Calculated properties

According to HSE06 with 15% exact exchange, half-Heusler TaRhSn (share: 15) has an E_g (HSE06, α = 15%) of 1.40 eV.